Formula  Symmetry  Case  Functional  Remark  Result
Ru(0001) with one hcp-bound O atom per four top-layer Ru atoms (2×2 periodicity)  -  C atom (bonded to H and 2 C, and to Ru of the surface; C-C 1.42 to 1.51 Å, C-surface Ru 2.17 Å) of intact adsorbed thiophene, surface coverage 0.99 nm⁻²  PBEsol ΔSCF on r2SCAN+rVV10 geometries  not checked against measurements; partly dissociated, with a bond stretched by over 18%; a bond of the surface opens  core-level C 1s binding-energy shift (relative to C bonded to H and 2 C in gaseous thiophene, after adding the adsorbate-free surface's work function) -1.24 eV
monoclinic zirconium(IV) oxide  -  In atom occupying a Zr lattice site, spin magnetic moments of 1 and 0 μB in charge states 0 and -1, respectively  DFT (r2SCAN)  the same atoms are lower as another defect; depends on the cell's size; such values missed their lab check  effective mode energy in charge state 0, one-dimensional 0/-1 configuration coordinate 29 meV; lattice relaxation energy in charge state -1, starting from the relaxed structure of charge state 0 0.31 eV; S (q = -1, from the q = 0 geometry) 4.2; effective mode energy in charge state -1, one-dimensional 0/-1 configuration coordinate 36 meV; free-to-bound emission linewidth at 0 K (electron capture in charge state 0) 0.37 eV
GaN (gallium mononitride)  -  F-F pair (F_{N}–F_{N}), charge +2, atom: F with 3 Ga at 2.05 to 2.15 Å and 1 F at 2.53 Å, part of the defect  DFT (r2SCAN)  -  ground-state Bader charge of F -0.80 e
HF-induced Ge-Ge cleavage of the SiGe model cluster GeH(GeH3)(SiH3)-GeH3 in water  -  direct mechanism with no adduct intermediate, 3 additional explicit waters, etchant concentration 1 mol/L  r2SCAN-D4/SMD//B3LYP-D4  this method missed its lab check; ωB97M-V's barriers for Ge and SiGe are far above those from measured etch rates  ΔG‡(25 °C, largest rise from reactants or any earlier minimum) 162.1 kJ/mol; log₁₀(k_TST/s⁻¹) per bond (25 °C, [etchant] = 1 M) -15.6
Si-terminated CoSi2(111) with one Co atom 3.8 Å below the surface replaced by Ti  -  -  rev-vdW-DF2  metastable, as the impurity lies lower away from the site  perpendicular height of titanium measured from the outermost atoms of the clean surface -3.01 Å; distance of Ti from the ideal lattice position 0.76 Å; minimum Ti–Si interatomic distance 2.45 Å; Bader net atomic charge Q(Ti) 1.08 e; largest shift in a host atom's position 1.03 Å
amorphous In-Ga-Zn oxide (In:Ga:Zn = 1:3:6)  -  O atom (bonded to 1 Ga and 2 Zn; 3.05 Å from the defect) at an O vacancy (charge +2; the missing O was bonded to 1 Ga and 3 Zn; nearest metals Zn at 1.9 Å, Zn at 2.4 Å, Ga at 2.8 Å, Zn at 3.0 Å and Zn at 3.1 Å)  DFT (r2SCAN)  not checked against measurements; a learned potential made the glass; without the cell's charged background, about 0.2 eV higher per unit of positive charge; with the core hole its sign may differ  initial-state O 1s binding energy relative to the average for oxygen in the defect-free film -0.06 eV; initial-state ΔBE(O 1s) vs. the same atom without the defect 0.25 eV
gas-phase dissociative electron attachment e⁻ + MgH(OMe) → MgH⁻ + OCH3  -  -  ωB97M-V//ωB97X-D3(BJ)  not checked against measurements  0 K thermochemical threshold energy 3.32 eV
gas-phase dissociation SiH3(dmp)⁺ (rearranged) → SiH3⁺ + dmp  -  dmp: 3-dimethylaminopropyl  ωB97M-V//ωB97X-D3(BJ)  not checked against measurements  ΔE of dissociation at 0 K 3.99 eV
fluorine-terminated m-HfO2(-111) with a F surface density of 18.3 nm⁻²  -  ligand transfer F* + AlCl(CH3)2 → CH3* + AlFCl(CH3), which hands CH3 to a top Hf atom (originally bonded to 5 F and 3 O; already with 1 CH3 in place of as many F), simulation cell with a 1.31 nm² cross-section parallel to the surface  r2SCAN+rVV10  the starting surface has a lower form; the surface is metastable, as it has a lower form  difference in zero-point energy between the transition state and the adsorbed state (TS minus adsorbed) 0.01 eV; ΔZPE‡ (separated reactants → TS) 0.07 eV; ZPE correction to the adsorption energy before reaction 0.07 eV
cubic InSb (indium monoantimonide)  F-43m, cubic  3-layer microtwin on (111), two interfaces together, periodic repeat of 57 Å  HSE06 on r2SCAN geometries  not checked against measurements; the cell has little or no gap; a shift away from the gap comes only from the repetition  calculated BGN -0.009 eV; valence-band offset relative to the perfect crystal (positive when the edge is higher) 0.001 eV; ΔE_c relative to the perfect crystal (positive = higher in energy) 0.010 eV
Lu-substituted wurtzite AlN (16.7% cation-site substitution)  -  -1% biaxially strained (0001) film, disorder represented by a single Al40Lu8N48 SQS, concerted polarization flip through the flat-layered hexagonal structure  r2SCAN+rVV10  this method missed its lab check; real films switch at far lower fields  intrinsic coercive field for forward switching, from the steepest slope of the energy path 37.1 MV/cm; theoretical intrinsic coercivity from the steepest slope of the polarization-reversal path, backward 36.9 MV/cm
N vacancy near the SiO2/Si3N4 interface  -  site in the amorphous Si3N4 film, 2.4 Å off interface 2, CN = 3 (Si)  DFT (r2SCAN)  one site in one model; shallow levels aren't counted  stable charge state at the a-Si3N4 VBM 1 e; thermodynamically stable charge state for E_F at the a-Si3N4 CBM -1 e
the aqueous oxidation of the Ge-S bond of GeH2(OH)-SGeH3 (a cluster model of GeS2) by H2O2  -  3 further explicit waters, etchant at 1 mol/L, multistep oxidation  ωB97M-V/SMD//B3LYP-D4  this method missed its lab check; no saddle was found, so a constrained structure stands in for it  G_rel of the 3rd TS (Ge-O bond-forming step, T = 25 °C, zero at separated reactants) -92.9 kJ/mol
Si(100)-(2×1):F with one F on each dimer atom  -  etch step (*Ge)SiF3 → *GeF + SiF2(g) (SiF2 leaving; once the site has reacted with 2 F2; Ge in place of three of the site's Si neighbours), simulation cell with a 1.18 nm² cross-section parallel to the surface  rev-vdW-DF2//r2SCAN+rVV10  not checked against measurements  ΔE_r for forming the adsorbed products, before they desorb 2.41 eV
adsorbate-free (100) surface of Si0.5Ge0.5 with p(2×2)-ordered tilted dimers  -  C atom (bonded to 3 F and C; one of 2 alike) of intact adsorbed hexafluoroacetylacetone (enol), surface coverage 0.82 nm⁻²  HSE06 ΔSCF on r2SCAN+rVV10 geometries  not checked against measurements; one random arrangement of the alloy; less sure, as electrons probably drifted into a level that the hole pulls down  ΔBE(C 1s) vs. Hhfac(g) (C bonded to 3 F and C, heavy neighbors at 1.34, 1.34, 1.34, 1.52 Å) -2.29 eV
tungsten cluster (n = 2) on a bare InP(110) substrate  -  lowest-energy configuration found, surface reaction allowed  DFT (PBEsol)  the same calculation in r2SCAN+rVV10 missed its lab check; an atom lies within the surface; it reacts with the surface, and a lower structure may well be missing  energy gain per atom on clustering of isolated adatoms (positive if clustering is favorable) 0.47 eV; energy per metal atom referenced to the bulk phase of the metal 2.36 eV; energy released per atom on forming the adsorbed cluster from free gas-phase atoms (positive if exothermic) 6.78 eV
Na on Ta's site in amorphous Ta50Si20N30  -  mean over sites  RPBE on r2SCAN geometries  not checked against measurements; a learned potential made the glass; only 2 sites gave a value; sites were chosen for an easy hop of the host's atom  E_m (hop into adjacent Ta vacancy) 0.39 eV; vacancy-hop activation energy relative to Ta self-diffusion (migration barrier difference minus binding energy) -1.61 eV
isolated slab with 2 metal-atom layers built from bulk ferroelectric Pca21 Hf0.5Zr0.5O2 in the (100) orientation  -  c as the polar axis, Hf and Zr alternating plane by plane, 2 O removed from each face of the 26 Å² slab cell with 2 F added for each one  r2SCAN+rVV10  not checked against measurements  average bond length d_avg in cation layer 1 counted from the face on the positive side of the polarization 2.095 Å; average bond length d_avg in cation layer 2 counted from the face on the positive side of the polarization 2.091 Å
As vacancy near the interface of Al2O3 on cation-terminated In0.5Ga0.5As(001)  -  in In0.5Ga0.5As, 1.9 Å from Al2O3/In0.5Ga0.5As interface 2, lower cation-terminated In0.5Ga0.5As(001) face, site coordinated by 2 Ga and 2 In  DFT (r2SCAN)  one site in one model; a metastable level in HSE06; the defect moves or rebonds away from this site; the same calculation in HSE06 missed its lab check  E_t − E_v (+3/+2), In0.5Ga0.5As 0.16 eV
tetragonal PbTiO3  P4mm  interstitial N  DFT (r2SCAN)  the spin is unsure; a lower state may be missing; this charge state isn't settled  N local moment for q = 0 (PAW sphere) 0.40 μ_B
monoclinic (P21/c) ZrO2 with Y on 6.25% of the cation sites and compensating vacancies on 1.56% of the O sites  -  clamped to the polar phase's (111) plane at +1% biaxial strain, in its own lowest orientation, one quasi-random Zr30Y2O63 cell  r2SCAN+rVV10  not checked against measurements  orientationally averaged static dielectric constant, clamped cell 20.8; out-of-plane static permittivity at fixed strain, long axis about 55° and twofold axis about 55° from the film normal, with the normal inside the obtuse monoclinic angle 21.8; mean electronic dielectric constant 4.96; ε_min^S (static, smallest principal value) 18.8; intermediate principal clamped static permittivity ε^S 21.3; highest principal static k value at fixed strain 22.4
gas-phase dissociative attachment (e + SiCl2(NCO) → NCO + SiCl2⁻)  -  -  ωB97M-V//ωB97X-D3(BJ)  not checked against measurements  0 K thermochemical threshold energy 1.91 eV
polar o-HfO2 with 3.12% of the cations replaced by Ba and 1.56% of the O sites left vacant as compensation  -  (001) epitaxial film, -1% biaxial strain, alloy modeled by one Hf31BaO63 SQS  r2SCAN+rVV10  -  effective coordination number of Ba 6.9; average bond length of Ba 2.581 Å; effective coordination number of Hf 6.7; average bond length of Hf 2.121 Å; effective coordination number of O 3.3; average bond length of O 2.121 Å
gaseous IrCl2⁺  -  quintet, cation of: iridium dichloride  PBE0-D3(BJ)//ωB97X-D3(BJ)  -  E(triplet) − E(quintet) 0.33 eV